Calculated properties

Within DFT-r2SCAN, orthorhombic MgZnNBr (Pna2_1) is found to have an E_f of -0.87 eV atom⁻¹.
tetragonal NaLi3Cu2Sn2 (P-4m2) was studied in DFT-r2SCAN, where its bulk modulus B0 equals 52 GPa.
Within DFT-r2SCAN, trigonal Na3GaVO4 (P3m1) is found to have a principal plasma energy ratio ħω_p,mid/ħω_p,max of 0.90, a solar absorptivity of a planar surface of 65 %, a daylight transmittance at a film thickness of 10 nm of 95 %, a Q_LSP (−ε′/ε″) at 633 nm of 0.00, a reflectivity at 633 nm of 16 % and a mean imaginary relative permittivity ε″ due to interband transitions in the 800–2500 nm range of 2.5.
Within DFT-r2SCAN, the (01-15) surface plane of ilmenite nickel titanium trioxide (R-3) is found to have a γ_surf of 1.22 J m⁻².